r2SCAN gives an interstitial N2 molecule in amorphous In-Ga-Zn oxide (In:Ga:Zn = 5:1:6) (charge 0, as an N2 molecule, with N bonded to Zn at 2.49 Å, and N bonded to no metal) (remark: a learned potential made the glass) a N-N bond length of 1.096 Å, a highest harmonic wavenumber of the defect's atoms, with the host held of 2362 cm-1 and a mean Bader charge of that N of -0.04 e.